Simulation summary

A mercury-for-aluminum substitution (HgAl) in rhombohedral AlBiO3 (1 in 8) was studied in GGA-PBEsol, where its substitution energy equals 9.4 eV.
A lead-for-lithium substitution (PbLi) in AgF2Li [I-42d, no. 122] (1 in 8) was studied in MACE-MPA-0 (machine-learned potential) (remark: doubtful: it relaxed to a cell whose proportions differ from the given one's by over 8%), where its substitution energy equals 2.2 eV.
Within PET-OMat-S (machine-learned potential), a zinc-for-gallium substitution (ZnGa) in hexagonal gallium telluride (1 in 16) (remark: doubtful: it includes the strain energy of another functional's geometry) is found to have a substitution energy of 0.4 eV.
An aluminum-for-germanium substitution (AlGe) (4-fold site) in spinel germanium nitride (1 in 12) was studied in GGA-PBE (remark: doubtful: it includes the strain energy of another functional's geometry), where its substitution energy equals -1.1 eV.
A bismuth-for-molybdenum substitution (BiMo) in C2LiMo [R-3m, no. 166] (1 in 7) was studied in GGA-PBEsol, where its substitution energy equals 6.7 eV.
A zinc-for-aluminum substitution (ZnAl) (site 1 of 3) in Al3GaO6 [R3, no. 146] (1 in 12) was studied in LDA (remark: doubtful: it includes the strain energy of another functional's geometry), where its substitution energy equals 6.3 eV.
A cobalt-for-iridium substitution (CoIr) in Al2IrRhRu2Ti2 [I4mm, no. 107] (1 in 4) was studied in r²SCAN, where its substitution energy equals 1.4 eV.
A tin-for-antimony substitution (SnSb) (site 2 of 2) in a sheet of GeSb2SeTe3 (under +1% of biaxial strain in its plane, 1 in 8) was studied in GGA-PBE (remark: doubtful: it includes the strain energy of another functional's geometry), where its substitution energy equals -0.2 eV.
Within rev-vdW-DF2, N substituting for C (next to 5 Hf and 1 Ti) in Hf2TiC3 [I4/mmm] (1 in 15) (remark: doubtful: it includes the strain energy of another functional's geometry) is found to have a substitution energy of -2.5 eV.
Within LDA, Sb substituting for Se (site 1 of 2) in γ-GaSe [R3m] (under -1% of biaxial strain in the (0001) plane, 1 in 14) (remark: doubtful: it includes the strain energy of another functional's geometry) is found to have a substitution energy of 1.9 eV.
A nickel-for-copper substitution (NiCu) in CuInSTe [R3m, no. 160] (1 in 7) was studied in GGA-PBEsol, where its substitution energy equals 0.0 eV.
A fluorine-for-oxygen substitution (FO) (next to 2 Ti) in Ba2O6TaTi [Cmmm, no. 65] (1 in 18) was studied in GGA-PBE (remark: doubtful: it includes the strain energy of another functional's geometry), where its substitution energy equals -0.1 eV.
A lead-for-indium substitution (PbIn) in As4Ga3In [P-43m, no. 215] (1 in 4) was studied in LDA (remark: doubtful: it includes the strain energy of another functional's geometry), where its substitution energy equals 1.5 eV.
Within WC, La substituting for Ba in rhombohedral BaTiO3 [R3m] (under -1% of biaxial strain in the (0001) plane, 1 in 7) (remark: doubtful: it includes the strain energy of another functional's geometry) is found to have a substitution energy of -1.0 eV.
Within GGA-PBEsol, a lithium-for-cadmium substitution (LiCd) in Al5Cd2 [I4/mmm, no. 139] (1 in 10) is found to have a substitution energy of -0.9 eV.
Within SevenNet-0 (machine-learned potential), an aluminum-for-tin substitution (AlSn) in Si2Sn [I-4m2, no. 119] (1 in 10) is found to have a substitution energy of -0.3 eV.
A zinc-for-gallium substitution (ZnGa) in gallium(II) sulfide [R-3m, no. 166] (1 in 14) was studied in LDA (remark: doubtful: it includes the strain energy of another functional's geometry), where its substitution energy equals 0.7 eV.
Within PET-MAD-S 1.6 (machine-learned potential), an aluminum-for-silicon substitution (AlSi) in Cs2Se4Si [P-1, no. 2] (1 in 4) is found to have a substitution energy of -0.3 eV.
An arsenic-for-silicon substitution (AsSi) (site 3 of 4) in Ge2Si2Sn [Cm, no. 8] (1 in 12) was studied in PET-OMat-S (machine-learned potential), where its substitution energy equals 0.1 eV.
Within PBE+D3(BJ), Cr substituting for V in WVS3Se [P3m1] (1 in 4) is found to have a substitution energy of 0.6 eV.
Within MACE-MPA-0 (machine-learned potential), a zinc-for-aluminum substitution (ZnAl) (6-fold site) in andalusite (Al2O5Si) (1 in 8) is found to have a substitution energy of 5.3 eV.
A tellurium-for-bismuth substitution (TeBi) in half-Heusler BiCuMg [F-43m, no. 216] (1 in 8) was studied in rSCAN (remark: doubtful: it includes the strain energy of another functional's geometry), where its substitution energy equals -0.2 eV.
Within r²SCAN, a substitutional platinum impurity (PtOs) in hexagonal close-packed osmium (1 in 36) is found to have a substitution energy of 0.4 eV.
Within MACE-MPA-0 (machine-learned potential), a bismuth-for-silicon substitution (BiSi) in β-yttrium disilicate (1 in 6) is found to have a substitution energy of 7.1 eV.